Formula & Symmetry & System & Functional & Remark & Result \\
\hline
B1 MgO & - & Hg_Mg, charge -1, spin 1/2, about Oh symmetry, nucleus: Mg with 6 O at 2.10 to 2.13 Å, 2.97 Å from the atom with the most spin, mean of 12 alike & DD-PBE0 on HSE06 geometries & - & quadrupole coupling eQVzz/h of ²⁵Mg 2.73 MHz; net spin on the atom (in its Voronoi cell) 0.004 electrons \\
a-Al₂O₃ with 7.2 F atoms/nm² & - & etch step *AlF2 + *O + HF(g) + H2O(g) → *AlF2-F + *O-H + H2O(g), where F is shared with Al (HF splitting its H-F bond over AlF2 and O, with H2O as the proton's relay), starting site geometry: one Al bound to F (1.65 Å), F (1.72 Å), O (1.79 Å) and O (1.82 Å), cell area: 1.11 nm² & HSE06-D3(BJ)//r2SCAN+rVV10 & not checked against measurements; one patch of a glass that a learned potential made; one site of one small amorphous model; the surface is metastable, as it has a lower form & co-adsorption energy of both molecules before reaction (negative if bound) -2.15 eV \\
Si vacancy defect near the (001) Si/Al₂O₃ interface & - & 1.8 Å into the Si from interface 2, the lower (001) face of Si against Al2O3, at a site bonded to 4 Si & HISS & one site in one model; one charge is only metastable; the defect moves or rebonds away from this site; includes a wider rearrangement of the stack; not converged with the cell's size; the same calculation in HSE06 missed its lab check & transition level above valence band of Si (+2/0) -0.02 eV \\
gas-phase ligand exchange Ti(CH3)2Cp2 + Zn(C2H5)2 → Ti(C2H5)(CH3)Cp2 + Zn(C2H5)(CH3) & - & - & PBE0-D3(BJ)//ωB97X-D3(BJ) & not checked against measurements & reaction enthalpy at 298 K -6.9 kJ/mol \\
InP (indium phosphide) & F4̄3m & ordered alloy formed by replacing 1 out of every 8 P atoms with C, In₈P₇C (F4̄3m), uncharged cell & r2SCAN & good to about 1 Å³ & volume change per C atom (from the pure host) -21.9 Å³ \\
molybdenite (MoS₂) & P6₃/mmc & Re_Mo, spin magnetic moments of 0 and 1 μB in charge states +1 and 0, respectively & HSE06 & probably too deep & transition level above valence band (+1/0) 0.97 eV; transition level below conduction band (+1/0) 0.37 eV \\
N on O's site with added F near the interface of amorphous Al2O3 on amorphous InGaZnO4 & - & 6.5 Å into the amorphous InGaZnO4 from interface 1 & TASK & one site in one model; a metastable level in HSE06; includes a wider rearrangement of the stack; an unsure charge correction; its depth differs with its charge; the same calculation in HSE06 missed its lab check & transition level above valence band of amorphous InGaZnO4 (+6/+5) 1.47 eV \\
glassy TeO₂ & - & reaction Te-O + NH3 → Te-NH2 + H-O of one molecule with one Te-O bond, at a typical Te–O–Te linkage of 123°, breaking bond 1.99 Å, target Te bonded to 4 O, leaving O to 2 Te & r2SCAN+rVV10 & barely checked against measurements; a learned potential made the glass; probably about 0.2 eV too low, to judge by coupled cluster on molecules; the attacked bond doesn't fully break & transition-state energy (relative to the free gas and the empty glass) 1.64 eV \\
ZrN & Fm-3m & in shear on (111) along [1-10], other stresses relaxed & r2SCAN & - & strain energy (at 1.4% shear strain) 1.3 meV/atom; strain energy (at 3.5% shear strain) 7.9 meV/atom; strain energy (at 7% shear strain) 31.7 meV/atom; strain energy (at 10.5% shear strain) 71.0 meV/atom; strain energy (at 14% shear strain) 123.9 meV/atom; strain energy (at 17.5% shear strain) 187.5 meV/atom \\
an O vacancy near the interface of Si4O5N2 on Si(001) & - & 0.6 Å into the Si from interface 2 & r2SCAN & one site in one model; shallow levels aren't counted; a nearby site is lower; a lower state of another sort isn't counted & stable charge across the gap of Si 0.00 e \\
otherwise hydrogen-covered germanium (110) surface & - & reaction GeH3* + H* → GeH2* + H2(g) (elimination from an adsorbed fragment; the group's H leaves with the other site's H) at two bonded surface atoms (Ge-GeH3 and Ge-H), surface cell area 1.36 nm² & HSE06-D3(BJ)//r2SCAN+rVV10 & not checked against measurements & reaction energy (to the separated products, at the best site found) 1.55 eV \\
α-cristobalite SiO₂ cut along the (101) plane and hydroxylated to 4.9 Q³ Si–OH groups per nm² & - & etch step (*O)3SiF + HCl(g) + NH3(g) → (*O)2SiClF + *OH + NH3(g) (HCl breaking the Si-O back bond, with NH3 as the proton's relay), 1.63 nm² supercell & rev-vdW-DF2//r2SCAN+rVV10 & r2SCAN+rVV10 missed its lab check on barriers; a higher saddle may lie on the way; the product is barely a minimum; the saddle covers only a later part of the step; the saddle covers only part of the step & reverse barrier (from the adsorbed products) 0.00 eV \\
amorphous InGaZnO_x (In/Ga/Zn molar ratio 2/1/3) & - & O atom (of those within 4 Å) whose 1s level changes most at an O vacancy (charge +2) & r2SCAN & such values missed their lab check; a learned potential made the glass; some sites include a lasting rearrangement of the glass & size of the quadrupole coupling C_Q of ¹⁷O (mean over 30 sites) 2.83 MHz; size of the quadrupole coupling C_Q of ¹⁷O (lowest of 30 sites) 1.02 MHz; size of the quadrupole coupling C_Q of ¹⁷O (highest of 30 sites) 6.19 MHz; scatter (1σ) of the size of the quadrupole coupling C_Q of ¹⁷O (over 30 sites) 1.37 MHz; size of the quadrupole coupling C_Q of ¹⁷O (mean over the 3 sites where it's bonded to 3 In and 1 Zn) 2.00 MHz; size of the quadrupole coupling C_Q of ¹⁷O (mean over the 5 sites where it's bonded to 1 In, 1 Ga and 2 Zn) 2.69 MHz \\
organosilicate glass (SiCOH) with CH3/Si = 1 (Si₂₂C₂₂O₃₃H₆₆ model) & - & reaction Si-CH3 + HBr → Si-Br + CH4 of one molecule with one Si-CH3 bond, 3 typical bonds, averaged & PBE0-D3(BJ) on r2SCAN+rVV10 geometries & the same calculation in r2SCAN+rVV10 missed its lab check on reaction energies; the glass is a bond-switching model & reaction energy (from the free gas and the empty glass, with the by-product removed to the gas, negative if favourable) -1.01 eV \\
amorphous Si₄₂C₁₀O₆₄ cell representing H-free SiOC with 9 at.% C & - & reaction Si-O + CH3OH → Si-OCH3 + H-O of one molecule with one Si-O bond, for cleavage of one 1.67 Å bond selected for a low transition-state energy, where the attacked Si has 4 O neighbors and the departing O has 2 Si neighbors, with an Si–O–Si angle of 158° & PBE0-D3(BJ) on r2SCAN+rVV10 geometries & barely checked against measurements; the glass is a bond-switching model; other bonds change too; probably about 0.2 eV too low, to judge by coupled cluster on molecules; includes the molecule's move from another atom, where it may react more easily & activation barrier (from the molecule's lowest state beside the bond) 0.59 eV \\
1T-HfS₂ (monolayer, free-standing), defect: Cr adatom & - & - & HSE06 & such sites, shapes and spins missed their lab check & distance from the Cr atom to its nearest neighbour, S (charge -1) 2.34 Å; height of the Cr atom above the sheet's outer atomic plane (charge -1) 0.93 Å; Bader charge of the Cr atom (charge -1) 0.88 e; distance from the Cr atom to its nearest neighbour, S (charge -2) 2.33 Å; height of the Cr atom above the sheet's outer atomic plane (charge -2) 0.89 Å; Bader charge of the Cr atom (charge -2) 0.84 e \\